Simulation summary

| crystal | space group | functional | formation energy per atom [eV atom⁻¹] |
|---|---|---|---|
| stangersite (SnGeS<sub>3</sub>) | - | DFT (PBE) | -0.4 |
| Na<sub>2</sub>MgCuH<sub>6</sub> | Fm-3m | r2SCAN meta-GGA | -0.1 |